Computed values

| crystal | symmetry | system | functional | remark | result |
|---|---|---|---|---|---|
| AlSb | F-43m | interstitial K | HSE06 + a hydrogenic model with r2SCAN's band mass | a lower state may be missing; spin-orbit coupling matters here, and is left out; this method missed its lab check | (+/0) defect level above the top of the valence band 1.72 eV; (+/0) defect level below the bottom of the conduction band 0.03 eV |
| clean Ir(111) | - | ordered monolayer of the carboxylic acid C9H18O2 (R-COOH → RCOO* + ½ H2, R = octyl), areal density 5.24 nm⁻², 1-molecule supercell | rev-vdW-DF2 | this kind of calculation missed its lab check; such tilts were far too large | chain tilt angle from the surface normal 25 ° |
| wurtzite AlN | P63mc | Si on Al's site next to Zn on Al's site, charge +1, spin 1/2, about C1 symmetry, nucleus: N with 3 Al at 1.90 to 1.91 Å and 1 Zn at 2.22 Å, with the most spin | r2SCAN on HSE06 geometries | - | ¹⁴N NQCC 4.73 MHz; net spin within the atom's Voronoi cell 0.533 electrons |
| single Sc atom on suspended single-layer 1T-TiS2 with one V_S in the top face | - | adsorbed from above | r2SCAN+rVV10 | this method missed its lab check | h above the central plane of the sheet 1.49 Å |
| bare Rh(111) | - | band of the C-C stretch of CH bonded to two C and Ru (the higher in wavenumber of 2 such; 2 modes per cell) at the reacting site after the step RuCp2 → Ru(C5H5)* + C5H5*, 1.0 nm² cell | rev-vdW-DF2 | not checked against measurements; the product may have lower forms | IR intensity per cell from the dynamic dipole normal to the surface 0.2 km/mol |
| chlorine-modified amorphous Al2O3 (bare starting surface, 5.4 substitutions/nm², each replacing one O with 2 Cl) | - | lateral cell area of 1.11 nm² | HSE06//r2SCAN+rVV10 | a rebuilt layer, which a real surface needn't reach; one patch of a glass that a learned potential made | shift of the vacuum level from the unmodified surface, relative to the potential deep in the slab 1.60 eV |
| Al/Mo co-doped tetragonal Hf0.5Zr0.5O2 (P42/nmc) with 12.5% Al and 6.25% Mo on the cation sites | - | fully relaxed, single Hf13Zr13Al4Mo2O64 SQS | r2SCAN+rVV10 | not checked against measurements; the tetragonal cell is distorted, and is tetragonal only on average | computed E_gap (counting any defect levels) 2.5 eV |
| the gas-phase dissociative ionization e⁻ + GaH2(hmds) → GaH2⁺ + hmds + 2 e⁻ | - | hmds: bis(trimethylsilyl)amido | ωB97M-V//ωB97X-D3(BJ) | not checked against measurements | reaction threshold energy from thermochemistry at 0 K 11.06 eV |
| V2N | #162 | O_i migration | r2SCAN+rVV10 on rescaled r2SCAN geometries | not checked against measurements | diffusion barrier in the (001) plane without zero-point correction 1.58 eV; ZPE-corrected (001) in-plane migration barrier (ZPE from r2SCAN) 1.55 eV |
| the reaction CH3CH(CH3)NCHCH3* → CH3CH(CH3)NCCH3* + H* on Co/Si-terminated CoSi2(110) | - | - | harmonic transition-state theory on r2SCAN+rVV10//rev-vdW-DF2 | the same calculation in rev-vdW-DF2 missed its lab check on barriers | 200 °C forward rate constant, log10(k/s⁻¹) 9.9; 300 °C forward rate constant, log10(k/s⁻¹) 10.5; 400 °C forward rate constant, log10(k/s⁻¹) 10.9; log10 of the site-normalized backward rate constant in s⁻¹ at unit coverages, 300 °C 7.5; log10 of the reactive sticking probability at 300 °C 0.0 |
| c-BAs | - | iodine-for-arsenic substitution | DD-RSH-CAM | - | distance between I and its nearest neighbor B in the +1 charge state 2.28 Å; magnitude of the I displacement from its lattice site for defect charge +1 0.06 Å |
| gaseous GaH3(NH3) | - | name: amminetrihydridogallium | binary-encounter-Bethe (BEB) theory on G0W0 levels//ωB97X-D3(BJ) | not checked against measurements | total EI cross section (12 eV) 0.573 Å²; total EI cross section (15 eV) 1.64 Å²; total EI cross section (20 eV) 3.29 Å²; total EI cross section (30 eV) 5.64 Å²; total EI cross section (50 eV) 7.51 Å²; total EI cross section (70 eV) 7.87 Å² |
| cubic ZnSe | - | germanium-for-zinc substitution, defect charge +2, concentration 1e20 cm⁻³, carrier-phonon scattering not included | PBEsol (partly with r2SCAN force constants) + T-matrix and Boltzmann transport | the same calculation in r2SCAN missed its lab check on dopants that give free carriers; the change in the bonds probably reaches beyond the atoms calculated | lattice thermal conductivity κL at room temperature in the mass-only approximation for defect scattering 18.1 W m-1 K-1 |
| TaB2 | #191 | magnesium-for-tantalum substitution | r2SCAN meta-GGA | not checked against measurements; the ideal crystal is unstable in this method | heat of solution of magnesium (references: bulk Mg and bulk Ta) 0.28 eV |
| wurtzite ZnO | - | osmium-for-zinc substitution, charge-state-specific ground-state geometry | HSE06 hybrid DFT | not checked against measurements | charge-state +3 relaxation volume, Fermi level pinned to the valence band edge 18.0 Å³; charge-state +3 relaxation volume, Fermi level pinned to the conduction band edge 25.7 Å³; strain derivative of the defect formation energy, dE_f/dε, for biaxial tension in the (001) plane, q = +3, EF at the VBM -261 meV/%; strain sensitivity of the defect formation energy under [100] uniaxial tensile stress, signed minimum over orientations (q = +3, Fermi level at VBM) -75 meV/%; formation energy change per unit tensile strain under [100] uniaxial stress, highest value over orientations, q = +3, EF at the valence band maximum -72 meV/% |
| α-cristobalite SiO2(101) with 4.9 single silanols per nm² | - | band of the Si-O stretch of OH bonded to Si (mixed with the motion of the slab's own bonds; the higher in wavenumber of 2 such; 2 modes per cell) at the reacting site after the step O-H* + Mo(NtBu)2(NMe2)2 → O-Mo(NtBu)2(NMe2)* + HNMe2, 1.6 nm² cell | rev-vdW-DF2 | the product may have lower forms | average length of the stretching bonds 1.633 Å |
| short-circuited TiN(111)/Pca2_1-Hf0.5Zr0.5O2(001)/TiN(111) heterostructure with each electrode terminated by its Ti plane | - | 8 cation planes thick, ordered alloy, rock-salt TiN strained to fit the film, abrupt single-domain model, polarization counted from cubic fluorite, with Pt in place of the metal of the electrode's first plane at its top interface | PBEsol on r2SCAN+rVV10 geometries | not checked against measurements; an electrode reconstructed | ΦBn(P↑) − ΦBn(P↓), averaged over both interfaces 0.35 eV; Eup − E_down per unit area -2.00 J m-2 |
| Si2N2O | - | recoiling N atom, sinoite structure, axes c < b < a, bonded to 3 Si, 200-atom cell at 0 K, kicked along [-0.36 -1 0.1], 69° from pointing at a bonded neighbour, on a line that passes 0.2 Å from the O atom 4.1 Å ahead, one trajectory after a recoil of 17.2 eV | r2SCAN meta-GGA | not checked against measurements | stored energy of the relaxed damage 9.94 eV |
| an O vacancy near the interface of amorphous Al2O3 on ZnO(11-20) | - | 5.6 Å into the ZnO from interface 2, at a site bonded to 4 Zn | HSE06 hybrid DFT | one site in one model; a metastable level; this method missed its lab check | vertical transition level relative to the valence band maximum of ZnO, q = +2 → +1 2.77 eV; Franck-Condon shift in the final state of the +2 → +1 charge transition 0.85 eV; vertical transition level relative to the valence band maximum of ZnO, q = +1 → +2 0.59 eV; Franck-Condon shift in the final state of the +1 → +2 charge transition 1.32 eV; ΔQ (+2/+1) 6.5 amu^½ Å |
| clean Cu(100) | - | Mo atom (bonded to 2 O and 2 Cl, and to Cu of the surface) of intact adsorbed MoO2Cl2, at a coverage of 0.99/nm² | RPBE ΔSCF on r2SCAN+rVV10 geometries | not checked against measurements; at best metastable, as a reacted form is lower; less sure for a transition metal in a compound | EB(Mo 3d5/2) + Φ(adsorbate-free surface) − EB(Mo 3d5/2, Mo bonded to 2 O and 2 Cl in MoO2Cl2 gas) -5.27 eV |
| otherwise H-covered Ge(001)-2×1 | - | reaction I* + H* → HI(g) (recombinative desorption) at neighbouring atoms of two dimers in one row (Ge-I and Ge-H), 2.56 nm² cell | rev-vdW-DF2//r2SCAN+rVV10 | not checked against measurements | reaction energy ΔEr to the isolated products 2.22 eV |
| clean m-HfO2(001) | - | F atom (bonded to C, and to Hf of the surface; F-C 1.43 Å, F-surface Hf 2.43 Å) of intact adsorbed hexafluorobutadiene, at a coverage of 0.95/nm² | r2SCAN ΔSCF on r2SCAN+rVV10 geometries | not checked against measurements; the surface is metastable, as it has a lower form; at best metastable, as a reacted form is lower; a bond of the surface opens | EB(F 1s) − EB(F 1s of gaseous C4F6, site bonded to C at 1.35 Å) -0.81 eV; initial-state part of the F 1s shift (relative to F bonded to C in gaseous C4F6, 1.35 Å from its heavy neighbour) 1.03 eV; final-state (screening) part of the F 1s shift (relative to F bonded to C in gaseous C4F6, 1.35 Å from its heavy neighbour) -1.84 eV |
| Ge4SeS3 | #2 | interstitial silver atom, ordered alloy, under the most favorable growth conditions for the defect, Δμ_Ag = 0 eV relative to the elemental phase | r2SCAN+rVV10 with HSE06 band edges | a lower state may be missing; not checked against measurements | formation energy at the VBM for charge state +3 0.99 eV; formation energy at the VBM for charge state +1 0.46 eV; formation energy at the VBM for charge state 0 1.76 eV; formation energy at the VBM for charge state -1 2.69 eV; midgap formation energy 1.27 eV |
| Si(100)-(2×1) surface with all dimers doubly occupied by Br (one per dimer atom) | - | one impact of a neutral 25 eV Ne atom, 0° incidence, line of flight 0.93 Å from Br located 2.1 Å above the top and 0.70 Å from Si located at the top, surface temperature 0 K, depths relative to the host's highest atom, below positive | r2SCAN molecular dynamics | one trajectory, not a mean | projectile depth after 25.3 fs -2.58 Å; projectile depth after 30.5 fs -2.38 Å; projectile depth after 68.4 fs -1.02 Å; projectile depth after 113.5 fs -1.37 Å; projectile depth after 165.4 fs -3.59 Å; projectile depth after 208.8 fs -5.67 Å |
| gallium zinc oxide (amorphous, 2 Ga per 1 Zn) | - | O atom (neighbours Ga at 1.87 Å (which has 4 O), Ga at 1.88 Å (5 O), Zn at 1.96 Å (3 O)), no defects, quench #4, broadening = 1 eV, energy calibrated to expt. ZnO peak | r2SCAN with a full core hole | such values missed their lab check; a learned potential made the glass | O K-edge XANES onset energy at σ = 0.25 Mb 532.76 eV; centre of gravity of the oxygen K-edge X-ray absorption spectrum over 528–548 eV 538.58 eV; E_peak (O K-edge XAS, peak 1 of 2) 534.2 eV; energy of the 2nd of 2 maxima in the oxygen K-edge X-ray absorption spectrum 538.0 eV |
| a-In–Ga–Zn–O with cation ratio In:Ga:Zn = 2:1:2 | - | Ga atom (bonded to 4 O; 2.98 Å from the defect) at interstitial H (charge -1; as H on metal; nearest metals Zn at 1.7 Å, Zn at 1.8 Å, In at 3.0 Å, Ga at 3.0 Å and In at 3.2 Å) | LAK on r2SCAN geometries | such values missed their lab check; a learned potential made the glass; usually not the lowest form at this charge | C_Q (e²qQ/h) of ⁷¹Ga 14.6 MHz |
| the reaction C2H2* → CHC* + H* on Mo/Si-terminated tetragonal MoSi2(110) | - | - | RPBE//rev-vdW-DF2 | - | ETS − EIS, with the adsorbed reactant as initial state 1.96 eV; apparent activation barrier, referenced to the gas-phase reactant -0.44 eV |
| Al3Zr | #139 | freestanding 0.42 nm (110) film, D023 structure, 3 atomic layers, both faces Al-terminated, 300 K, current along [1-10], by projection on atomic spheres | r2SCAN meta-GGA | partly reconstructed from the ideal cut | G_layer/G_total (ballistic, layer 1 from the top, Al) 18.4 %; G_layer/G_total (ballistic, layer 2 from the top, Al/Zr) 63.3 % |
| HfZrO4 | Pc | C on O's site, on the O site with 2 Hf + 2 Zr neighbours at a mean 2.19 Å, net spin 0 μB at charge +2 and 1 μB at charge +1, in a metastable form at charge +2 | HSE06 hybrid DFT | one charge is never the lowest (negative U); such values missed their lab check | E(q = +2, Req of q = +1) − E(q = +2, Req of q = +2) 1.34 eV; electron–phonon coupling strength (Huang–Rhys factor) in charge state +2, from the geometry of charge state +1 38; accepting-mode phonon energy ħΩ for charge state +2, along the +2/+1 configuration coordinate 30 meV; E(q = +1, Req of q = +2) − E(q = +1, Req of q = +1) 1.38 eV; electron–phonon coupling strength (Huang–Rhys factor) in charge state +1, from the geometry of charge state +2 38; accepting-mode phonon energy ħΩ for charge state +1, along the +2/+1 configuration coordinate 32 meV |
| zinc-blende GaAs | #216 | interstitial tantalum atom, charge +2, spin 3/2, about Td symmetry, nucleus: Ga with 4 As at 2.44 to 2.48 Å, 4.72 Å from the atom with the most spin, mean of 12 alike | r2SCAN on HSE06 geometries | - | net spin within the atom's Voronoi cell 0.009 electrons |
| the gas-phase ligand exchange RuF5 + SiH(CH3)3 → RuHF4 + SiF(CH3)3 | - | - | PW6B95-D3(BJ)//ωB97X-D3(BJ) | not checked against measurements | enthalpic barrier on the quartet potential energy surface at 298 K with respect to infinitely separated reactants -99.5 kJ mol⁻¹ |
| an intermediate of the gas-phase addition MoO2(acac)2 + BCl3 → MoO(BCl2O)(acac)2Cl | - | singlet, with both the old and the new bonds; acac: acetylacetonate | PBE0-D3(BJ)//ωB97X-D3(BJ) | not checked against measurements | relative enthalpy at 298 K (vs. separated reactants) -20.3 kJ mol⁻¹ |